Calculated properties

## monoclinic C<sub>3</sub>H<sub>9</sub>Cl<sub>3</sub>GaOP in #9
r²SCAN+rVV10 results
average volume of gallium atoms by Bader partitioning: 10.3 Å^3
average volume of hydrogen atoms by Bader partitioning: 6.5 Å^3
average volume of carbon atoms by Bader partitioning: 13.3 Å^3
average volume of phosphorus atoms by Bader partitioning: 4.9 Å^3
average volume of oxygen atoms by Bader partitioning: 17.7 Å^3
average volume of chlorine atoms by Bader partitioning: 34.3 Å^3

## monoclinic BiPSe<sub>4</sub> in #15
r²SCAN+rVV10 results
splitting of the top two valence bands: 0.02 eV